Simulation summary

crystal  symmetry  theory  cell volume per atom [Å³ per atom]
ordered HgSe0.5Te0.5  P3m1  GGA-PBEsol  31.6